Q: What does rVV10 give for Ba2Pd4Bi3As (space group I4mm, No. 107) (remark: doubtful: it includes the strain energy of another functional's geometry)?
A: The energy of mixing from BaPd2As2 and BaPd2Bi2 in the P4/mmm structure is 16.16 meV/atom.